compound; space group; functional; result
Sr2Bi2O2Te3; C2/m; HSE06+D3; "computed minimum direct band gap 1.59 eV; computed Eg^SOC 0.76 eV; ρ 7.04 g/cm3; formation energy with respect to competing phases -20 meV atom⁻¹"
HfSc2Se4; Cmmm, no. 65; DFT (PBEsol); "ρ 6.44 g/cm3; formation energy with respect to competing phases 11 meV atom⁻¹; total density of states (TDOS) at EF 0.43 per eV per atom"
Cs7CaPd4I24; Cm; HSEsol; enthalpy of formation -0.9 eV per atom
Na2NiH4; I4/mmm; r2SCAN meta-GGA; enthalpy of formation -0.2 eV per atom